- YFeSi3 (I4mm, tetragonal): r²SCAN formation enthalpy -0.48 eV atom⁻¹
- Mg2ZnWO6 (R3, rhombohedral): HSE06 calculated minimum vertical gap between the valence and conduction bands 4.73 eV, calculated density 6.14 g/cm³, energy above the convex hull of competing phases 38 meV per atom
- (100) Ru2MnAl surface (Fm-3m, cubic): r²SCAN surface energy σ 2.75 J/m²
- wurtzite BeO: r²SCAN calculated density 3.03 g/cm³, energy above the convex hull of competing phases -2964 meV per atom, cohesive energy E_c 6.30 eV atom⁻¹; vs measured: density 3.025 g/cm³ (given as relative density), cohesive energy 6.07 eV per atom
- BaZnF4 (Cmc21): r²SCAN calculated density 5.21 g/cm³, energy above the convex hull of competing phases 2 meV per atom, cohesive energy E_c 4.58 eV atom⁻¹
- Li9Ni4Sn11 (Cmmm): r²SCAN formation enthalpy -0.25 eV atom⁻¹
- HfZr2Rh3 (Immm, orthorhombic): r²SCAN formation enthalpy -0.91 eV atom⁻¹
- Mn2Fe3Al4 (C2/m, monoclinic): r²SCAN shear modulus 68 GPa, E 169 GPa